Simulation summary

Sc2Se2Te in No. 71 by PET-OMat-S (machine-learned potential) => shear modulus (VRH average) 27.08 GPa, VRH-averaged elastic modulus E 67.48 GPa, polycrystalline Poisson's ratio ν (Hill average) 0.246, aggregate compressional wave velocity VP 4.188 km/s, shear sound speed (polycrystalline) 2.431 km/s, Debye characteristic temperature from elastic data 267.0 K